crystal; symmetry; system; theory; result
Y₂Ni₃; Cmce; keeping the Sc₂Ni₃ lattice; SevenNet-0 (machine-learned potential); "G_VRH 41.13 GPa; polycrystalline Young's modulus (Hill) 114.7 GPa; isotropic Poisson ratio (VRH) 0.394; longitudinal wave velocity of the polycrystalline aggregate 5.535 km/s; shear sound speed (polycrystalline) 2.316 km/s; Debye temperature ΘD from the average sound velocity 313.9 K"
WSi₃C₄; R3m; -; SevenNet-l3i5 (machine-learned potential); "G_VRH 91.61 GPa; polycrystalline Young's modulus (Hill) 241.5 GPa; elastic stiffness c11 365.9 GPa; elastic stiffness c12 146.3 GPa; elastic stiffness c13 130.1 GPa; elastic stiffness c33 452.3 GPa"
ReW₃O₁₂; Im3̄m; -; PBEsol; "G_VRH 131.4 GPa; polycrystalline Young's modulus (Hill) 335.7 GPa; elastic stiffness c11 656.2 GPa; elastic stiffness c12 47.93 GPa; elastic stiffness c44 68.98 GPa; isotropic Poisson ratio (VRH) 0.277"
H₈Co₃P₂O₁₂; P2₁/c; -; PBEsol; "G_VRH 36.79 GPa; polycrystalline Young's modulus (Hill) 94.89 GPa; largest atomic spin magnetic moment 2.557 μB; isotropic Poisson ratio (VRH) 0.290; longitudinal wave velocity of the polycrystalline aggregate 6.005 km/s; shear sound speed (polycrystalline) 3.267 km/s"
NiAgPt5; R3m; -; PET-OMat-S (machine-learned potential); "G_VRH 52.08 GPa; polycrystalline Young's modulus (Hill) 143.9 GPa; elastic stiffness c11 303.7 GPa; elastic stiffness c12 166.9 GPa; elastic stiffness c13 149.3 GPa; elastic stiffness c33 288.3 GPa"
Ni3Cu3Ga2; Pmmm; -; PBEsol; "G_VRH 76.99 GPa; polycrystalline Young's modulus (Hill) 202.4 GPa; isotropic Poisson ratio (VRH) 0.314; longitudinal wave velocity of the polycrystalline aggregate 5.557 km/s; shear sound speed (polycrystalline) 2.892 km/s; Debye temperature ΘD from the average sound velocity 427.9 K"
Ag12Sn2BiP; I4/mmm; -; MACE-MPA-0 (machine-learned potential); "G_VRH 14.03 GPa; polycrystalline Young's modulus (Hill) 39.48 GPa; elastic stiffness c11 85.70 GPa; elastic stiffness c12 58.40 GPa; elastic stiffness c13 65.97 GPa; elastic stiffness c33 85.27 GPa"
MgAg₂ZrSe₄; I4̄; keeping the MgAg₂TiSe₄ lattice; PET-OMat-S (machine-learned potential); "G_VRH 7.48 GPa; polycrystalline Young's modulus (Hill) 21.50 GPa; elastic stiffness c11 65.23 GPa; elastic stiffness c12 53.94 GPa; elastic stiffness c13 53.17 GPa; elastic stiffness c33 62.07 GPa"
MgCuGaTe3; Cm; on the lattice of MgCuInTe3; r2SCAN; "G_VRH 19.85 GPa; polycrystalline Young's modulus (Hill) 49.85 GPa; isotropic Poisson ratio (VRH) 0.256; longitudinal wave velocity of the polycrystalline aggregate 3.569 km/s; shear sound speed (polycrystalline) 2.045 km/s"
Pb₂CdSn₂S₅; R3̄m; -; PET-OMat-S (machine-learned potential); "G_VRH 8.85 GPa; polycrystalline Young's modulus (Hill) 25.21 GPa; elastic stiffness c11 68.20 GPa; elastic stiffness c12 52.61 GPa; elastic stiffness c13 44.01 GPa; elastic stiffness c33 80.01 GPa"
FeCo₄Ni₄; I4/mmm; -; PET-OMat-S (machine-learned potential); "G_VRH 86.44 GPa; polycrystalline Young's modulus (Hill) 223.9 GPa; elastic stiffness c11 332.9 GPa; elastic stiffness c12 64.66 GPa; elastic stiffness c13 150.9 GPa; elastic stiffness c33 238.0 GPa"
MgCrMn₂B₄; Pmmm; -; SevenNet-l3i5 (machine-learned potential); "G_VRH 105.8 GPa; polycrystalline Young's modulus (Hill) 269.2 GPa; isotropic Poisson ratio (VRH) 0.272; longitudinal wave velocity of the polycrystalline aggregate 7.969 km/s; shear sound speed (polycrystalline) 4.460 km/s; Debye temperature ΘD from the average sound velocity 711.9 K"
LiC₂N₃; Cmcm; -; rVV10; "G_VRH 17.06 GPa; polycrystalline Young's modulus (Hill) 44.02 GPa; isotropic Poisson ratio (VRH) 0.290"
Rb₂FeSe₂O₆; R3̄m; keeping the K₂FeSe₂O₆ lattice; PBEsol; "G_VRH 29.08 GPa; polycrystalline Young's modulus (Hill) 77.39 GPa; elastic stiffness c11 141.9 GPa; elastic stiffness c12 61.15 GPa; elastic stiffness c13 41.76 GPa; elastic stiffness c33 118.5 GPa"
FrAuCu₂S₂; C2/m; -; PBEsol; "G_VRH 8.58 GPa; polycrystalline Young's modulus (Hill) 22.08 GPa; isotropic Poisson ratio (VRH) 0.287; longitudinal wave velocity of the polycrystalline aggregate 2.178 km/s; shear sound speed (polycrystalline) 1.190 km/s"
Pb₅S₄Se; I4/m; -; PET-OMat-S (machine-learned potential); "G_VRH 25.08 GPa; polycrystalline Young's modulus (Hill) 64.25 GPa; elastic stiffness c11 104.9 GPa; elastic stiffness c12 27.95 GPa; elastic stiffness c13 14.12 GPa; elastic stiffness c33 118.3 GPa"
CoFe₆Ni₇; P4/mmm; -; MEAM (force field); "G_VRH 74.55 GPa; polycrystalline Young's modulus (Hill) 196.9 GPa; elastic stiffness c11 335.5 GPa; elastic stiffness c12 91.31 GPa; elastic stiffness c13 116.2 GPa; elastic stiffness c33 325.8 GPa"
RhAl; P213; -; r2SCAN; "G_VRH 90.23 GPa; polycrystalline Young's modulus (Hill) 234.6 GPa; elastic stiffness c11 311.1 GPa; elastic stiffness c12 137.7 GPa; elastic stiffness c44 92.65 GPa; isotropic Poisson ratio (VRH) 0.300"
LaZrCo₂Ge₂; P3̄m1; -; MACE-MPA-0 (machine-learned potential); "G_VRH 59.36 GPa; polycrystalline Young's modulus (Hill) 149.8 GPa; elastic stiffness c11 214.8 GPa; elastic stiffness c12 82.54 GPa; elastic stiffness c13 48.63 GPa; elastic stiffness c33 169.7 GPa"
FeAuPdMn; I4̄m2; -; PET-OMat-S (machine-learned potential); "G_VRH 55.09 GPa; polycrystalline Young's modulus (Hill) 129.7 GPa; elastic stiffness c11 100.5 GPa; elastic stiffness c12 54.93 GPa; elastic stiffness c13 35.75 GPa; elastic stiffness c33 153.2 GPa"
SnSi3; P-4m2; -; MACE-MPA-0 (machine-learned potential); "G_VRH 31.84 GPa; polycrystalline Young's modulus (Hill) 83.55 GPa; elastic stiffness c11 119.9 GPa; elastic stiffness c12 41.74 GPa; elastic stiffness c13 59.27 GPa; elastic stiffness c33 107.0 GPa"
InNiGaF6; P312; -; PBEsol; "G_VRH 14.95 GPa; polycrystalline Young's modulus (Hill) 40.09 GPa; largest atomic spin magnetic moment 1.666 μB; isotropic Poisson ratio (VRH) 0.341; longitudinal wave velocity of the polycrystalline aggregate 3.814 km/s; shear sound speed (polycrystalline) 1.874 km/s"
Hg₃S₂Se; P4̄m2; -; Stillinger-Weber (force field); "G_VRH 22.13 GPa; polycrystalline Young's modulus (Hill) 59.35 GPa; elastic stiffness c11 94.71 GPa; elastic stiffness c12 40.96 GPa; elastic stiffness c13 51.08 GPa; elastic stiffness c33 84.09 GPa"
Ba₄TiRuO₈; Cmmm; -; MACE-MPA-0 (machine-learned potential); "G_VRH 47.24 GPa; polycrystalline Young's modulus (Hill) 121.6 GPa; isotropic Poisson ratio (VRH) 0.287; longitudinal wave velocity of the polycrystalline aggregate 5.068 km/s; shear sound speed (polycrystalline) 2.768 km/s; Debye temperature ΘD from the average sound velocity 365.5 K"